compound, space group, case, theory, calculated minimum direct band gap [eV]
Ga6PAs2Sb3, "Pm, monoclinic", uniaxially strained by +1.5% along [001], r2SCAN+rVV10, 0.311